Calculated properties

Formula; Symmetry; System; Method; Remark; Result
alpha-quartz SiO2; P3221; Sb on Si's site, charge 0, spin 1/2, about C1 symmetry, nucleus: O with 2 Si at 1.62 to 1.63 Å, 3.32 Å from the atom with the most spin; r2SCAN on HSE06 geometries; -; "¹⁷O quadrupolar coupling constant C_Q -5.08 MHz; local spin population from Voronoi analysis 0.022 electrons"
amorphous Si3N4; -; one Ar atom, at one cell's lowest site, centred 2.28 Å from the nearest atom of the undisturbed glass, closest contact Ar to N 2.54 Å, at rest; r2SCAN+rVV10; a learned potential made the glass; "highest harmonic normal-mode frequency of the gas species with the glass network fixed 300 cm-1; ω_harm of the guest (2nd highest mode, fixed host) 230 cm-1; 3rd highest harmonic vibrational wavenumber of the guest in the rigid glass 170 cm-1"
amorphous InGaZnO4; -; "O atom (bonded to 2 Ga and 1 Zn; 3.37 Å from the defect) at an O vacancy (charge +2; the missing O was bonded to 2 In and 1 Zn; nearest metals In at 2.0 Å, In at 2.1 Å, Zn at 2.8 Å, Zn at 3.5 Å and Ga at 3.6 Å)"; r²SCAN; "not checked against measurements; a learned potential made the glass; includes a lasting rearrangement of the glass; without the cell's charged background, about 0.2 eV higher per unit of positive charge; with the core hole its sign may differ"; "ΔE_B(O 1s, initial state) with respect to the pristine-film O average 0.46 eV; initial-state ΔBE(O 1s) vs. the same atom without the defect -0.16 eV"
clean tungsten (110) surface; -; ordered monolayer of the carboxylic acid C19H38O2 (R-COOH → RCOO* + ½ H2, R = octadecyl); optB88-vdW on rev-vdW-DF2 geometries; "not checked against measurements; a small difference, which magnifies errors"; differential reaction energy per molecule from 4.04 to 4.72 molecules/nm² (negative = favorable) -4.8 eV